DFT results

Within PBE+D3(BJ), monoclinic TiVTe₄ (space group P2/m, #10) is found to have a DOS near E_F (about ±0.2 eV) of 0.581 states/eV per atom, a spin polarisation near the Fermi level of 36.68 % and a largest single-site spin moment (m_max) of 1.251 μ_B.
Within PBE, hexagonal Nb₃Te₄ (0001) (space group P6₃/m, #176) (9.1 Å film) is found to have a DOS near E_F (about ±0.2 eV) of 0.966 states/eV per atom.
orthorhombic TaTi₂C₃ (010) (space group Immm, #71) (8.8 Å film) was studied in PBEsol, where its DOS near E_F (about ±0.2 eV) equals 0.237 states/eV per atom.
Within PBEsol, a (0001) thin film of Cu₃Sn (about 8 Å thick) is found to have a DOS near E_F (about ±0.2 eV) of 0.283 states/eV per atom.
Within PBEsol, a (0001) thin film of Pt₂Ga₃ (about 10 Å thick) is found to have a DOS near E_F (about ±0.2 eV) of 0.190 states/eV per atom.
Within PBEsol, trigonal BaGa₄Sn (space group P3m1, #156) is found to have a DOS near E_F (about ±0.2 eV) of 0.392 states/eV per atom.
cubic Cr (space group Im-3m, #229) was studied in PBE, where its DOS near E_F (about ±0.2 eV) equals 0.716 states/eV per atom and its Fermi-surface average of v_F equals 5.157 10⁵ m/s.
The (11-20) surface of PbGe (space group R-3m) (5.1 Å film) was studied in PBE (remark: doubtful), where its DOS near E_F (about ±0.2 eV) equals 0.460 states/eV per atom.